DFT results

| Formula | Space group | Theory | Compression modulus [GPa] |
|---|---|---|---|
| hexagonal LaAgCuZn3 | P-6m2 | GGA-PBEsol | 93 |
| orthorhombic SrAl2S2Se2 | Cccm | PET-OMat-S+D3(BJ) (machine-learned potential) | 37 |
| tetragonal TaIrRhZn | I-4m2 | GGA-PBEsol | 260 |
| orthorhombic Zr2ZnIn | Cmmm | PET-OMAD-S (machine-learned potential) | 103 |